Calculated properties

r2SCAN gives Ti6VSb2 [P-62m] a minimum titanium–vanadium bond distance d_min of 2.49 angstrom and a minimum titanium–antimony bond distance d_min of 2.82 angstrom.

r2SCAN+rVV10 predicts that C12H44Cl6N6O4 [P-1] has a minimum hydrogen–oxygen bond distance d_min of 0.97 angstrom, a minimum hydrogen–nitrogen bond distance d_min of 1.04 angstrom, a minimum carbon–hydrogen bond distance d_min of 1.09 angstrom and a minimum hydrogen–chlorine bond distance d_min of 2.02 angstrom.

r2SCAN predicts that Nd3Si2S8Br [C2/c] has a minimum silicon–sulfur bond distance d_min of 2.11 angstrom, a minimum neodymium–sulfur bond distance d_min of 2.89 angstrom and a minimum neodymium–bromine bond distance d_min of 3.06 angstrom.

r2SCAN+rVV10 gives Pr2O2IBr [P4mm] a minimum praseodymium–oxygen bond distance d_min of 2.36 angstrom, a minimum praseodymium–bromine bond distance d_min of 3.27 angstrom and a minimum praseodymium–iodine bond distance d_min of 3.45 angstrom.

r2SCAN predicts that Mo2Fe21B6 [Fm-3m, cubic] has a minimum iron–boron bond distance d_min of 2.11 angstrom, a nearest-neighbour Fe–Fe distance of 2.35 angstrom and a minimum molybdenum–iron bond distance d_min of 2.44 angstrom.

r2SCAN gives La7ScAl8O24 [Pm-3m, cubic] a minimum aluminum–oxygen bond distance d_min of 1.87 angstrom, a minimum scandium–oxygen bond distance d_min of 2.62 angstrom and a minimum lanthanum–oxygen bond distance d_min of 2.65 angstrom.

r2SCAN+rVV10 gives CaIn2Sb2 [P6_3/mmc, hexagonal] a nearest-neighbour In–In distance of 2.79 angstrom, a minimum indium–antimony bond distance d_min of 2.87 angstrom and a minimum calcium–antimony bond distance d_min of 3.22 angstrom.

r2SCAN predicts that ordered MgTe0.5Se0.5 [P4/mmm, tetragonal] has a minimum magnesium–selenium bond distance d_min of 2.86 angstrom and a minimum magnesium–tellurium bond distance d_min of 2.86 angstrom.

r2SCAN gives ordered TiGa0.5Al1.5 [Cmmm, orthorhombic] a nearest-neighbour Al–Al distance of 2.67 angstrom, a minimum titanium–gallium bond distance d_min of 2.70 angstrom and a minimum titanium–aluminum bond distance d_min of 2.74 angstrom.

r2SCAN predicts that Y2NiPd [P2_1/m, monoclinic] has a minimum nickel–palladium bond distance d_min of 2.72 angstrom, a minimum yttrium–nickel bond distance d_min of 2.92 angstrom and a minimum yttrium–palladium bond distance d_min of 2.92 angstrom.

r2SCAN gives SrAu2Ge2 [P4/nmm, tetragonal] a minimum gold–germanium bond distance d_min of 2.55 angstrom and a minimum strontium–germanium bond distance d_min of 3.41 angstrom.

r2SCAN predicts that Tl2MoO4 [C2, monoclinic] has a minimum molybdenum–oxygen bond distance d_min of 1.77 angstrom and a minimum thallium–oxygen bond distance d_min of 2.53 angstrom.

r2SCAN gives CaGa2Ge [Pnma, orthorhombic] a nearest-neighbour Ga–Ga distance of 2.48 angstrom, a minimum gallium–germanium bond distance d_min of 2.55 angstrom and a minimum calcium–gallium bond distance d_min of 3.07 angstrom.

r2SCAN gives Y12MgCo6 [Im-3] a nearest-neighbour Co–Co distance of 2.17 angstrom, a minimum yttrium–cobalt bond distance d_min of 2.72 angstrom and a minimum yttrium–magnesium bond distance d_min of 3.53 angstrom.

r2SCAN predicts that Pd7AgSb2 [I4/mmm, tetragonal] has a minimum palladium–antimony bond distance d_min of 2.63 angstrom, a minimum palladium–silver bond distance d_min of 2.83 angstrom and a nearest-neighbour Pd–Pd distance of 2.83 angstrom.

r2SCAN+rVV10 predicts that Na3Br2Cl [Immm, orthorhombic] has a minimum sodium–chlorine bond distance d_min of 2.82 angstrom and a minimum sodium–bromine bond distance d_min of 2.90 angstrom.

r2SCAN+rVV10 predicts that Y3Zr3RuBi2 [P-62m] has a minimum zirconium–ruthenium bond distance d_min of 2.73 angstrom and a minimum yttrium–bismuth bond distance d_min of 3.20 angstrom.

r2SCAN gives HfNbMnFe [P4mm] a minimum niobium–manganese bond distance d_min of 2.63 angstrom, a minimum niobium–iron bond distance d_min of 2.65 angstrom and a minimum hafnium–iron bond distance d_min of 2.72 angstrom.

r2SCAN+rVV10 predicts that Tl3ScPu2Se6 [C2/m, monoclinic] has a minimum scandium–selenium bond distance d_min of 2.74 angstrom, a minimum plutonium–selenium bond distance d_min of 2.91 angstrom and a minimum thallium–selenium bond distance d_min of 3.26 angstrom.

r2SCAN+rVV10 gives La5AlSe4 [I4/m, tetragonal] a minimum lanthanum–aluminum bond distance d_min of 3.07 angstrom and a minimum lanthanum–selenium bond distance d_min of 3.07 angstrom.

r2SCAN+rVV10 gives Ba6RhS2Cl3 [C2/m] a minimum barium–rhodium bond distance d_min of 3.00 angstrom, a minimum barium–sulfur bond distance d_min of 3.15 angstrom and a minimum barium–chlorine bond distance d_min of 3.25 angstrom.

r2SCAN+rVV10 gives C15H15NO5 [P-1, triclinic] a minimum hydrogen–oxygen bond distance d_min of 0.98 angstrom, a minimum hydrogen–nitrogen bond distance d_min of 1.03 angstrom, a minimum carbon–hydrogen bond distance d_min of 1.08 angstrom, a minimum carbon–oxygen bond distance d_min of 1.25 angstrom and a nearest-neighbour C–C distance of 1.37 angstrom.

r2SCAN predicts that ordered Mg4.5Zn0.5In [P4/mmm, tetragonal] has a nearest-neighbour Mg–Mg distance of 3.03 angstrom, a minimum magnesium–zinc bond distance d_min of 3.03 angstrom and a minimum magnesium–indium bond distance d_min of 3.12 angstrom.

r2SCAN+rVV10 predicts that Cs2LiScAt6 [Fm-3m, cubic] has a minimum scandium–astatine bond distance d_min of 2.97 angstrom, a minimum lithium–astatine bond distance d_min of 3.02 angstrom and a minimum cesium–astatine bond distance d_min of 4.24 angstrom.

r2SCAN predicts that PbCrPuO6 [P-31c, trigonal] has a minimum chromium–oxygen bond distance d_min of 1.96 angstrom, a minimum plutonium–oxygen bond distance d_min of 2.02 angstrom and a minimum lead–oxygen bond distance d_min of 2.52 angstrom.

r2SCAN gives CuSeF [P2/m, monoclinic] a minimum copper–fluorine bond distance d_min of 2.01 angstrom and a nearest-neighbour Se–Se distance of 2.28 angstrom.

r2SCAN+rVV10 predicts that BiInS2 [P2_1/m, monoclinic] has a minimum indium–sulfur bond distance d_min of 2.61 angstrom and a minimum bismuth–sulfur bond distance d_min of 2.62 angstrom.

r2SCAN predicts that La6Cu2Au [Immm, orthorhombic] has a nearest-neighbour Cu–Cu distance of 2.49 angstrom, a minimum lanthanum–copper bond distance d_min of 2.91 angstrom and a minimum lanthanum–gold bond distance d_min of 3.20 angstrom.

r2SCAN gives RbNa2Cu3As2 [R-3m] a minimum copper–arsenic bond distance d_min of 2.35 angstrom, a minimum sodium–arsenic bond distance d_min of 3.09 angstrom and a minimum rubidium–arsenic bond distance d_min of 3.53 angstrom.

r2SCAN predicts that Li3Dy2HoSe6 [C2/m] has a minimum lithium–selenium bond distance d_min of 2.83 angstrom, a minimum holmium–selenium bond distance d_min of 2.84 angstrom and a minimum dysprosium–selenium bond distance d_min of 2.85 angstrom.

r2SCAN+rVV10 gives AuAsTe2 [P2] a minimum gold–tellurium bond distance d_min of 2.57 angstrom and a minimum arsenic–tellurium bond distance d_min of 2.66 angstrom.

r2SCAN gives ThPuO4 [R-3m] a minimum plutonium–oxygen bond distance d_min of 2.36 angstrom and a minimum thorium–oxygen bond distance d_min of 2.39 angstrom.